| Crystal | Symmetry | Theory | Magnetization M [μB per atom] |
|---|---|---|---|
| Sr7La5Os4O24 | P1 | DFT (r2SCAN) | 0.00 |
| CaScGaO4 | Pnma | DFT (r2SCAN) | 0.00 |
| Hg2InBi5 | Cm | r2SCAN+rVV10 | 0.00 |
| BeCN2 | Pna21 | hybrid DFT (HSE06) | 0.00 |
| Pb4O7 | P-1 | hybrid DFT (HSE06) | 0.00 |
| NaCaSbTe3 | Cm | r2SCAN+rVV10 | 0.00 |
| BeAl2SnN4 | I-42m | DFT (r2SCAN) | 0.00 |
| AgZn2ScO4 | P-3m1 | DFT (r2SCAN) | 0.00 |
| Na2NbSbO6 | R3 | DFT (r2SCAN) | 0.00 |
| TaVMo4 | Cmmm | DFT (r2SCAN) | 0.00 |
| Sr3Rh2 | R-3 | DFT (r2SCAN) | 0.08 |
| chalcopyrite MgSiP2 | I-42d | hybrid DFT (HSE06) | 0.00 |
| Li2S2O7 | Pnma | DFT (r2SCAN) | 0.00 |
| ScSeCl | Pmmn | r2SCAN+D4 | 0.00 |
| Be2PN3 | Cmc21 | r2SCAN+rVV10 | 0.00 |
| GaZrF7 | Cmme | DFT (r2SCAN) | 0.00 |